Calculated properties

| Compound | System | Functional | Remark | Result |
|---|---|---|---|---|
| V_O near the SiO2/polar-face 4H-SiC interface (model 3) | 0.6 Å into the amorphous SiO2 from interface 2, the C face, (000-1), of 4H-SiC against SiO2, total charge 0, reaction: Si-C + H2O → Si-OH + H-C | HSE06 + transition-state theory with a kT/h prefactor | one path at one site in one model; the bonds that change differ from those named; may include a change elsewhere in the stack; not checked against measurements | log10 k_f (k_f in s⁻¹, ZPE-corrected) at 125 °C -24.3; log10 k_f (k_f in s⁻¹, ZPE-corrected) at 400 °C -8.9; log10 k_r (s⁻¹, ZPE-corrected, T = 125 °C) -25.7; log10 k_r (s⁻¹, ZPE-corrected, T = 400 °C) -9.7 |
| regular Si-N bond near the interface of nitrided SiO2 on Si0.75Ge0.25(110) strained to Si | 0.2 Å into the amorphous SiO2 from interface 1, total charge 0, reaction: Si-N + H2 → Si-H + H-N | HISS + transition-state theory with a kT/h prefactor | one path at one site in one model; may include a change elsewhere in the stack; not checked against measurements | log10 k_f (k_f in s⁻¹, ZPE-corrected) at 125 °C -1.9; log10 k_f (k_f in s⁻¹, ZPE-corrected) at 400 °C 4.4; log10 k_r (s⁻¹, ZPE-corrected, T = 125 °C) -12.1; log10 k_r (s⁻¹, ZPE-corrected, T = 400 °C) -1.7 |
| normal Si–Si bond in the vicinity of the Si(001)-SiO2 interface (model no. 3) | 1.6 Å into the Si from interface 1, total charge 0, reaction: Si-Si + HCl → Si-Cl + H-Si | RPBE + transition-state theory with a kT/h prefactor | one path at one site in one model; more than one step, with one saddle converged; not checked against measurements | log10 k_f (k_f in s⁻¹, ZPE-corrected) at 125 °C -3.6; log10 k_f (k_f in s⁻¹, ZPE-corrected) at 400 °C 3.4; log10 k_r (s⁻¹, ZPE-corrected, T = 125 °C) 4.0; log10 k_r (s⁻¹, ZPE-corrected, T = 400 °C) 7.8 |
| •Ge≡Ge3 defect near the GeO2/Ge(001) interface | 0.9 Å into the Ge from interface 1, total charge +1, reaction: Ge-H → bare Ge + H in a nearby bond | HSE06 + transition-state theory with a kT/h prefactor | one path at one site in one model; a carrier stays in the bands, so the reacting atoms have another charge; not checked against measurements | log10 k_f (k_f in s⁻¹, ZPE-corrected) at 125 °C -12.0; log10 k_f (k_f in s⁻¹, ZPE-corrected) at 400 °C -1.6; log10 k_r (s⁻¹, ZPE-corrected, T = 125 °C) 4.5; log10 k_r (s⁻¹, ZPE-corrected, T = 400 °C) 8.1 |
| O monovacancy close to the am-SiO2/beta-Ga2O3(-201) heterointerface | 5.1 Å into the amorphous SiO2 from interface 1, total charge 0, reaction: Si-Si + HF → Si-F + H-Si | r²SCAN + transition-state theory with a kT/h prefactor | one path at one site in one model; an end point may not be fully relaxed; not checked against measurements | log10 k_f (k_f in s⁻¹, ZPE-corrected) at 125 °C -1.8; log10 k_f (k_f in s⁻¹, ZPE-corrected) at 400 °C 4.5; log10 k_r (s⁻¹, ZPE-corrected, T = 125 °C) -23.1; log10 k_r (s⁻¹, ZPE-corrected, T = 400 °C) -8.2 |
| normal Ga-O bond in the near-interface region of Al2O3 on GaN(0001) | 0.1 Å into the amorphous Al2O3 from interface 1, the Ga face, (0001), of GaN against Al2O3, total charge 0, reaction: among the atoms of Ga-O + HF, a step that breaks Ga-O, Al-F, O-H and Al-F and forms Ga-F, O-H, O-Al and O-Al | HISS + transition-state theory with a kT/h prefactor | one path at one site in one model; a more direct path may be much lower; not checked against measurements | log10 k_f (k_f in s⁻¹, ZPE-corrected) at 125 °C -13.3; log10 k_f (k_f in s⁻¹, ZPE-corrected) at 400 °C -2.4; log10 k_r (s⁻¹, ZPE-corrected, T = 125 °C) 2.8; log10 k_r (s⁻¹, ZPE-corrected, T = 400 °C) 7.2 |
| a Ga dangling bond (backed by three N) near the interface of SiO2 on the polar faces of GaN | 0.7 Å into the GaN from interface 1, the Ga face, (0001), of GaN against SiO2, total charge 0, reaction: among the atoms of Ga-F + H2O, a step that breaks Ga-O, Ga-F and O-H and forms Ga-O, Ga-O and F-H | RPBE + transition-state theory with a kT/h prefactor | one path at one site in one model; a more direct path may be much lower; an end point may not be fully relaxed; may include a change elsewhere in the stack; not checked against measurements | log10 k_f (k_f in s⁻¹, ZPE-corrected) at 125 °C -3.2; log10 k_f (k_f in s⁻¹, ZPE-corrected) at 400 °C 3.6 |
| O vacancy near the interface of HfO2/SiO2 on Si(001) (model 2) | 2.6 Å into the amorphous SiO2 from interface 1, the upper (001) face of Si against SiO2, total charge 0, reaction: Si-Si + H2O → Si-OH + H-Si | HISS + transition-state theory with a kT/h prefactor | one path at one site in one model; may include a change elsewhere in the stack; not checked against measurements | log10 k_f (k_f in s⁻¹, ZPE-corrected) at 125 °C 0.8; log10 k_f (k_f in s⁻¹, ZPE-corrected) at 400 °C 6.0; log10 k_r (s⁻¹, ZPE-corrected, T = 125 °C) -34.1; log10 k_r (s⁻¹, ZPE-corrected, T = 400 °C) -14.7 |